Computed values

According to DFT (r2SCAN), Mg₃Zr₁₂Ti [P4/mmm] has an interband ε2 (3 eV) of 16 and an interband ε2 (5 eV) of 5.8.
According to DFT (r2SCAN), HfRhSn [F4̄3m] has an interband ε2 (0.5 eV) of 29, an interband ε2 (0.75 eV) of 8.0, an interband ε2 (1 eV) of 2.9, an interband ε2 (1.25 eV) of 1.9, an interband ε2 (1.5 eV) of 1.6 and an interband ε2 (2 eV) of 1.0.
At the DFT (r2SCAN) level, Sr₇Al₁₃ [P3̄m1] shows an interband ε2 (0.5 eV) of 68, an interband ε2 (0.75 eV) of 45, an interband ε2 (1 eV) of 35, an interband ε2 (1.25 eV) of 30, an interband ε2 (1.5 eV) of 26 and an interband ε2 (2 eV) of 18.
According to DFT (r2SCAN), TiMoAs₄ [Cm] has an interband ε2 (0.5 eV) of 25, an interband ε2 (0.75 eV) of 17, an interband ε2 (1 eV) of 15, an interband ε2 (1.25 eV) of 17, an interband ε2 (1.5 eV) of 21 and an interband ε2 (2 eV) of 24.
At the DFT (r2SCAN) level, CaCu2Sb2 [P4/nmm] shows an interband ε2 (3 eV) of 18 and an interband ε2 (5 eV) of 6.4.
According to DFT (r2SCAN), Zr₂Rh₃Zn [P3̄m1] has an interband ε2 (3 eV) of 18 and an interband ε2 (5 eV) of 14.
At the DFT (r2SCAN) level, La₂Pt₂Au₃ [C2/m] shows an interband ε2 (3 eV) of 14 and an interband ε2 (5 eV) of 8.4.
According to r2SCAN+rVV10, AuBiSb [P2₁3] has an interband ε2 (0.5 eV) of 67, an interband ε2 (0.75 eV) of 38, an interband ε2 (1 eV) of 33, an interband ε2 (1.25 eV) of 46, an interband ε2 (1.5 eV) of 42 and an interband ε2 (2 eV) of 30.
According to DFT (r2SCAN), LaRh3In2 [P6/mmm] has an interband ε2 (3 eV) of 9.6 and an interband ε2 (5 eV) of 10.
According to DFT (r2SCAN), Hf₂NiRh [P2₁/m] has an interband ε2 (3 eV) of 13 and an interband ε2 (5 eV) of 11.
At the DFT (r2SCAN) level, LaAgSi [P6₃mc] shows an interband ε2 (3 eV) of 11 and an interband ε2 (5 eV) of 7.7.
According to DFT (r2SCAN), Hf2GeC [P63/mmc] has an interband ε2 (0.5 eV) of 36, an interband ε2 (0.75 eV) of 22, an interband ε2 (1 eV) of 17, an interband ε2 (1.25 eV) of 17, an interband ε2 (1.5 eV) of 17 and an interband ε2 (2 eV) of 20.
According to DFT (r2SCAN), Zr2Tc [Cmcm] has an interband ε2 (3 eV) of 23 and an interband ε2 (5 eV) of 12.
According to DFT (r2SCAN), Nb₆AlSn [Amm2] has an interband ε2 (3 eV) of 21 and an interband ε2 (5 eV) of 11.
According to DFT (r2SCAN), La₂Ni₃OsSi₄ [P4̄m2] has an interband ε2 (3 eV) of 11 and an interband ε2 (5 eV) of 10.
At the DFT (r2SCAN) level, CuSe [P63mc] shows an interband ε2 (3 eV) of 1.5 and an interband ε2 (5 eV) of 5.0.
According to DFT (r2SCAN), Sr4Au2Zn [R-3m] has an interband ε2 (3 eV) of 8.9 and an interband ε2 (5 eV) of 3.3.
At the DFT (r2SCAN) level, Sc₃NiAl₂ [P4/mmm] shows an interband ε2 (3 eV) of 15 and an interband ε2 (5 eV) of 6.5.
According to DFT (r2SCAN), Sc₄Co₃Pt [R3̄m] has an interband ε2 (3 eV) of 16 and an interband ε2 (5 eV) of 9.8.
At the DFT (r2SCAN) level, Sc₂Pt₂Al₃Si [Cm] shows an interband ε2 (3 eV) of 13 and an interband ε2 (5 eV) of 9.0.
According to DFT (r2SCAN), Au [R-3m] has an interband ε2 (0.5 eV) of 5.2, an interband ε2 (0.75 eV) of 2.3, an interband ε2 (1 eV) of 1.6, an interband ε2 (1.25 eV) of 2.2, an interband ε2 (1.5 eV) of 2.2 and an interband ε2 (2 eV) of 2.8.
According to DFT (r2SCAN), Au₅InGa [P4/mmm] has an interband ε2 (0.5 eV) of 75, an interband ε2 (0.75 eV) of 33, an interband ε2 (1 eV) of 21, an interband ε2 (1.25 eV) of 18, an interband ε2 (1.5 eV) of 17 and an interband ε2 (2 eV) of 11.
At the DFT (r2SCAN) level, Y₆Mg₂₃As [Fm3̄m] shows an interband ε2 (0.5 eV) of 83, an interband ε2 (0.75 eV) of 80, an interband ε2 (1 eV) of 57, an interband ε2 (1.25 eV) of 41, an interband ε2 (1.5 eV) of 24 and an interband ε2 (2 eV) of 22.
At the DFT (r2SCAN) level, Nb₃Cu₂N [P4₁32] shows an interband ε2 (0.5 eV) of 92, an interband ε2 (0.75 eV) of 53, an interband ε2 (1 eV) of 40, an interband ε2 (1.25 eV) of 31, an interband ε2 (1.5 eV) of 30 and an interband ε2 (2 eV) of 25.